According to r2SCAN+rVV10, a lone H2 molecule on substrate-free graphene with a C6 ring vacancy whose 6 perimeter carbon sites are occupied by oxygen (at the penetration transition state) has a largest harmonic wavenumber from the guest-only partial Hessian (sheet frozen) of 4441 cm-1, a 2nd highest harmonic normal-mode frequency of the guest with all host atoms fixed of 359 cm-1, an ω_harm of the guest (3rd highest mode, frozen sheet) of 343 cm-1, an ω_harm of the guest (frozen membrane, 4th highest mode) of 310 cm-1 and a wavenumber of the imaginary mode along the path with the sheet atoms held in place of 152 cm-1.